Task: estimate the r2SCAN+rVV10 result for a near-interfacial O-DB (backed by 2 Hf, H added) in the amorphous HfO2/1L-MoS2 stack (in the amorphous HfO2, 1.2 Å away from interface 2) (remark: one site in one model; shallow levels aren't counted; a lower structure may be missing).
Answer: charge state stable throughout the bandgap of single-layer MoS2 0.00 e

Q: What does HSE06+D3(BJ) give for interstitial hydrogen near the interface between amorphous Al2O3 and monolayer MoS2 (d = 5.7 Å from interface 2 into a-Al2O3, bonding: 1 O (q = +1), 2 Al (q = -1)) (remark: one site in one model; shallow levels aren't counted; its depth differs with its charge)?
A: The charge state stable throughout the bandgap of single-layer MoS2 is 1 e.